First-principles data

m-zirconium dioxide, Si(Zr)-Ti(Zr) pair, charge -1, spin 1/2, about C1 symmetry, nucleus: Zr with 7 O at 2.07 to 2.25 Å, 3.37 Å from the atom with the most spin / DD-PBE0 on HSE06 geometries (remark: hardly checked against measurements for such a metal; the isotropic part lacks core polarization) / axial ⁹¹Zr hyperfine coupling b (A∥ = a + 2b): 0.23 MHz